[Ru(OH)₂(H₂O)₄]⁺ cation in water, octahedral coordination, spin doublet by B3LYP-D4/C-PCM with 12 explicit outer waters -> d_avg(Ru–OH) 1.989 Å, Ru–water bond distance (avg.) 2.108 Å, average number of hydrogen bonds donated to outer-sphere water molecules 9, average hydrogen-bond number ⟨NHB⟩ (donor: outer waters, acceptor: solute) 5